Simulation summary

bare W(110), MoCl5 adsorbed on a full inhibitor layer of methanethiol (bound by MeSH → CH3S* + ½ H2; 8.1 per nm²), 1.48 nm² cell / transition-state theory on r2SCAN+rVV10 (remark: not checked against measurements; each molecule is taken to wait as the bound ion; the adsorbed precursor is ionized, so this holds only at about one per cell; with estimated vibrations) / Arrhenius activation energy of molecular desorption (400 °C): 2.32 eV / log10 of the prefactor of molecular desorption in s⁻¹ (400 °C): 16.8 / log10 of the rate constant of molecular desorption in s⁻¹ (250 °C): -5.6 / log10 of the rate constant of molecular desorption in s⁻¹ (400 °C): -0.6 / log10 of the rate constant of molecular desorption in s⁻¹ (550 °C): 2.6
reaction Ru(Me-amd)2(CO)2(g) + 10 N2O(g) → Ru(s) + 6 CO2(g) + 4 HCN(g) + 7 H2(g) + 10 N2(g), Me-amd: N,N'-dimethylacetamidinate / r2SCAN+rVV10//rev-vdW-DF2 (remark: this method missed its lab check, putting depositions too far uphill) / electronic reaction energy: -15.61 eV / reaction free energy with each gas at 1 bar (200 °C): -28.18 eV / reaction free energy with each gas at 1 bar (300 °C): -30.35 eV / reaction free energy with each gas at 1 bar (400 °C): -32.55 eV
cubic AlP, F_P center, charge +2, F relaxed off the site, no free-carrier scattering, 1e20 defects/cm³ / r2SCAN + T-matrix and Boltzmann transport (remark: this method missed its lab check on dopants that give free carriers; the defect's scattering is probably a little low) / lattice thermal conductivity at 300 K (free paths limited by boundaries to 20 nm): 9.55 W/(m K) / lattice thermal conductivity at 300 K (free paths limited by boundaries to 100 nm): 17.0 W/(m K) / lattice thermal conductivity at 300 K (free paths limited by boundaries to 1000 nm): 27.0 W/(m K)
the Σ19 (331)[1-10] symmetric tilt grain boundary in fcc Au / r2SCAN (remark: this method missed its lab check) / grain boundary energy: 0.322 J/m² / excess volume per area: 0.35 Å
La substituting for Hf paired with an O vacancy at the 180° domain wall on (100) in polar orthorhombic (Pca2₁) HfO₂, with the tetragonal pattern reversed and the polar layers in register, charge +1, defect at (0, 0, 0) and (0.25, -0.25, -0.25) of the non-polar parent's cell, 3-fold O site, one defect per 51 Å² of wall, wall moving with oxygen crossing the cation plane / LDA on r2SCAN+rVV10 geometries (remark: not checked against measurements) / barrier for the same area of wall without the defect: 0.124 eV
OsAl (Pm-3m), H migration by the interstitial mechanism, no tunneling / PBEsol + harmonic transition-state theory on rescaled r2SCAN geometries and vibrations (remark: not checked against measurements) / log10 of the diffusivity in m²/s (100 °C): -9.3 / log10 of the diffusivity in m²/s (400 °C): -8.1 / log10 of the diffusivity in m²/s (800 °C): -7.5 / activation energy of diffusion (Arrhenius slope at 400 °C): 0.21 eV / log10 of the diffusion prefactor D0 in m²/s (400 °C): -6.5
a-HfO₂ slab with 6.7 surface OH per nm², reaction O-H* + Hf(OtBu)4 → O-Hf(OtBu)3* + tBuOH (Hf(OtBu)4 = tetrakis(tert-butoxo)hafnium) at a full inhibitor layer of (dimethylamino)trimethylsilane (bound by SiMe3(NMe2) + H* → SiC3H9* + C2H7N; 2.5 per nm²), less one molecule per cell,, 1.19 nm² cell, gas at 10 Pa / transition-state theory on ωB97M-V//r2SCAN+rVV10 (remark: not checked against measurements; crowded by its periodic images; one patch of a glass that a learned potential made; with estimated vibrations) / log10 of the net rate per site in s⁻¹, ignoring competing reactions (150 °C): -8.5 / log10 of the net rate per site in s⁻¹, ignoring competing reactions (250 °C): -8.2 / log10 of the net rate per site in s⁻¹, ignoring competing reactions (350 °C): -8.0
gas-phase reaction between MoOF₄ and SiF₂ yielding the insertion product MoO(SiF₃)F₃ / collision theory for hard spheres 5 Å across (remark: not checked against measurements; no saddle was found, and the real rate may be far lower; may be far slower at low pressure; a second search found a slower path, over a saddle) / log10 of an upper bound on the rate constant in cm³ molecule⁻¹ s⁻¹ (100 °C, high-pressure limit): -9.5 / log10 of an upper bound on the rate constant in cm³ molecule⁻¹ s⁻¹ (200 °C, high-pressure limit): -9.4 / log10 of an upper bound on the rate constant in cm³ molecule⁻¹ s⁻¹ (300 °C, high-pressure limit): -9.4 / log10 of an upper bound on the rate constant in cm³ molecule⁻¹ s⁻¹ (400 °C, high-pressure limit): -9.4